Simulation summary

Calculations on HfZrV10 (C2/m) with DFT-LDA yield a density of states within about 0.4 eV of the Fermi energy of 1.649 states/eV per atom.